Formula, Space group, Case, Method, Remark, Gallium-69 contact hyperfine constant [MHz], Anisotropic part (A∥ − a_iso)/2 of the ⁶⁹Ga hyperfine interaction [MHz]
wurtzite GaN, No. 186, "Li_Ga-F_N associate, charge +1, spin 1/2, about Cs symmetry, nucleus: Ga with 4 N at 1.92 to 1.96 Å, 1.95 Å from the atom with the most spin, mean of 2 alike", DD-PBE0 on HSE06 geometries, the isotropic part lacks core polarization, -88.4, 1.01